Within PBEsol+D3, RbKCl2 in Fm-3m is found to have a hole conductivity effective mass (directional harmonic mean) of 1.971 m_0. Ga substituting for Fe in MnFe2Ni2 in R-3m (1 in 14) was studied in DFT (PBEsol), where its ΔE_sub equals -0.89 eV. Within DFT (PBEsol), a neutral Cu vacancy (site 3 of 4) in Cu8In3Sn in P3m1 (36-atom cell) is found to have an average DOS within approximately ±0.4 eV of the Fermi level of 0.280 states/eV per atom. A neutral O interstitial (Oᵢ) in SnSi₁₁ in P31m (36-atom cell) was studied in AM05, where its computed maximum gap around the Fermi energy equals 0.284 eV and its computed ε(lowest unoccupied) − ε(highest occupied) equals 0.284 eV. Within DFT (r2SCAN), a neutral Cs vacancy (V_Cs) (4-fold site) in Cs₄ZnAs₂ in R3̄m (28-atom cell) (remark: doubtful) is found to have a total spin moment per cell of 0.248 Bohr magnetons and a maximum spin magnetic moment on a single atom of 0.015 Bohr magnetons. V3Mo4 in I4/mmm was studied in MACE-MPA-0 (machine-learned potential), where its volume equals 14.7 A^3/atom. A Ta-on-Sc substitution (Ta_Sc) in ScZrGa₄ in Imm2 (25% Ta) was studied in DFT (r2SCAN), where its cell parameter a equals 3.978 Å, its length of lattice vector b equals 6.581 Å, its lattice constant c equals 7.905 Å, its mean distance between the dopant and its 10 nearest neighbours equals 2.902 Å and its ΔV/V (per-atom volumes) equals -1.594 %. L10 PtHg (110) (4.2 Å film) was studied in r²SCAN+rVV10, where its electron work function equals 4.99 eV. A vanadium-on-Mo substitution in beta-MoSi₂ in P6₂22 (1 in 9) was studied in DFT (r2SCAN), where its cell parameter a equals 4.590 Å, its lattice constant c equals 6.527 Å, its mean distance between the dopant and its 10 nearest neighbours equals 2.580 Å and its ΔV/V (per-atom volumes) equals -0.665 %. A neutral S vacancy in Zr3N2S in P63/mmc (48-atom cell) was studied in DFT (r2SCAN), where its mean radial displacement of the defect's first coordination shell (positive outward) equals 0.008 Å and its largest host-atom relaxation distance equals 0.033 Å. Within DFT (PBEsol), CuCo₂As₂O₈ (001) in P1̄ (12.4 Å film) is found to have an electron work function of 6.04 eV. Within PBEsol+DMFT, Zr₃PtNi₂Zn₃ (101̄0) in P6̄2m (6.0 Å film) is found to have a computed band gap of 0.00 eV. Within DFT (PBEsol), Fe₂AgAl₃ in P4/mmm is found to have a computed band gap of 0.00 eV. ReSeTe in P1̄ was studied in GLLB-SC, where its hole conductivity effective mass (directional harmonic mean) equals 0.574 m_0. Within DFT (r2SCAN), a Ga-on-Sn substitution (Ga_Sn) in AgSn₂ in I4/mmm (1 in 18) is found to have a cell parameter a of 3.159 Å, a lattice constant c of 14.14 Å, a mean distance between the dopant and its 12 nearest neighbours of 3.265 Å and a ΔV/V (per-atom volumes) of -1.560 %. Sc5CoGa4 in P4/mmm was studied in hybrid DFT (HSE06), where its computed band gap equals 0.00 eV. A neutral Zr-on-Zn antisite (Zr_Zn) in Zr₄ZnO₂ in P2₁/m (28-atom cell, from the pure elements) was studied in DFT (PBEsol), where its energy of formation equals 2.22 eV. Within PBEsol+SOC, LiCeCu₂P₂ (112̄0) in P3̄m1 (4.0 Å film) is found to have a magnetic moment of 0.16 μB/atom. A Rb-on-Cs substitution (Rb_Cs) in Cs₂InF₅ in P4/mmm (1 in 8) was studied in DFT (r2SCAN), where its ΔE_sub equals 0.18 eV. ScAgCrWO₈ in I4̄m2 was studied in DFT (PBEsol), where its enthalpy of mixing ΔH_mix from the I4̄m2 end members ScAgCr₂O₈ and ScAgW₂O₈ equals 38.51 meV per atom. O substituting for N (site 2 of 4) in Ti4Hf3C3N4 in I4mm (12.5% O) was studied in DFT (PBEsol), where its average DOS within approximately ±0.4 eV of the Fermi level equals 0.325 states/eV per atom. Within PBEsol+DMFT, a Ni-on-Fe substitution (Ni_Fe) (next to 4 Al and 8 Fe) in ordered Fe₃Ga₀.₅Al₀.₅ in P4/mmm (16.7% Ni) is found to have a largest long-lived d-shell local moment in the paramagnetic state of 1.883 Bohr magnetons and a max. d-shell μ_inst of 2.370 Bohr magnetons. Within BEEF-vdW, Ti₄Rh₅Al (110) in P4/mmm (4.1 Å film) is found to have an electron work function of 4.43 eV. Within HSE12, a (010) film of NbPd2 (about 10 Å thick, with Ni for the outermost Pd) is found to have an electron work function of 4.15 eV. Within PBEsol+U, MgZn₂N₂ (101̄1) in P3̄m1 (12.8 Å film) is found to have an electron affinity (EA) of 3.45 eV. NbCoGe (001) in Pnma (10.6 Å film) was studied in HSE03, where its average DOS within approximately ±0.2 eV of the Fermi level equals 0.489 states/eV per atom. The (001) surface of La4Ag2O in I4/mmm (15.1 Å film) was studied in DFT (PBEsol), where its average DOS within approximately ±0.2 eV of the Fermi level equals 0.953 states/eV per atom. W substituting for Mo in Mo3Zn in Pm-3n (1 in 24) was studied in r²SCAN+rVV10 (remark: doubtful: it includes the strain energy of another functional's geometry), where its ΔE_sub equals 0.22 eV. Within DFT (r2SCAN), a Te-on-Sn substitution (Te_Sn) in kesterite-type Cu₂ZnSnSe₄ (1 in 4) is found to have a cell parameter a of 5.728 Å, a lattice constant c of 11.39 Å, a mean distance between the dopant and its 4 nearest neighbours of 2.745 Å and a ΔV/V (per-atom volumes) of 1.106 %. CaBSi (112̄0) in P6̄m2 (8.8 Å film) was studied in DFT (LDA), where its electron work function equals 3.63 eV. Zr₂CoGa in P2₁/m was studied in hybrid DFT (HSE06), where its average DOS within approximately ±0.4 eV of the Fermi level equals 0.562 states/eV per atom. Mo₃B₂ in P4/mbm was studied in SG4, where its average DOS within approximately ±0.4 eV of the Fermi level equals 0.525 states/eV per atom.